First-principles data

formula  symmetry  case  method  remark  electron effective mass m* [m₀]
Ga3AlO6  #8  +2% uniaxial deformation along [010]  GGA-PBEsol  -  0.27
SnGe3Se4  #6  -2.4% uniaxial deformation along [010]  DFT-LDA  doubtful  0.38
orthorhombic SiS2  #72  -1.5% uniaxial deformation along [010]  PBE+D3(BJ)  -  0.91
GeSi4C5  #8  under 12 GPa  GFN1-xTB (tight binding)  -  0.40